H-transfer step from adsorbed Ir(CH2CHCH2)(CO)3 to the Ir(211) surface, Ir(CH2CHCH2)(CO)3* → Ir(CH2CCH2)(CO)3* + H* | RPBE//rev-vdW-DF2 (remark: this method puts whole depositions too far uphill) | ΔE of reaction with adsorbates at infinite separation -1.16 eV